First-principles data

formula	space group	system	functional	result
SrMgAgSn2	I-4m2	-1.5% uniaxial strain along [001]	HSE06 hybrid DFT	lowest optical phonon at the zone centre (negative if imaginary) 40.42 cm⁻¹
LuNi2Si2	No. 139	uniaxial strain ε = +1% along [100]	SOGGA	volume 14.1 Å³ per atom
ordered ZrTiSi0.25Ge0.75	No. 107	-	DFT (PBEsol)	lowest optical phonon at the zone centre (negative if imaginary) 119.9 cm⁻¹
LaAuAgGe2	No. 119	-	MACE-MPA-0 (machine-learned potential)	bulk modulus 83 GPa